crystal	symmetry	case	method	remark	result
Ba7Ta6O21 (barium tantalum oxide)	P63/mmc	(0001) surface plane	r2SCAN	on (0001), next to Ba, O and Ta	barrier to splitting adsorbed H2 in r2SCAN 2.10 eV; barrier to splitting gaseous H2 in r2SCAN 1.98 eV; transition-state energy for splitting H2 in r2SCAN 1.98 eV
NiCu4Zn	Cmmm	(131) surface	r2SCAN	on (131), nearest to Ni	barrier to splitting adsorbed H2 in r2SCAN 0.05 eV; energy of H2's fragments side by side in r2SCAN -1.13 eV; transition-state energy for splitting H2 in r2SCAN -0.42 eV
TiSi2	I4/mmm	(110) surface	r2SCAN	on (110), next to Ti	barrier to splitting adsorbed H2 in r2SCAN 0.42 eV; barrier to splitting gaseous H2 in r2SCAN 0.02 eV; transition-state energy for splitting H2 in r2SCAN 0.02 eV
orthorhombic GdNiO3	-	(121) surface plane	r2SCAN	on (121), next to Ni and O	barrier to splitting adsorbed H2 in r2SCAN 0.44 eV; barrier to splitting gaseous H2 in r2SCAN 0.31 eV; energy of H2's fragments side by side in r2SCAN -1.34 eV; transition-state energy for splitting H2 in r2SCAN 0.31 eV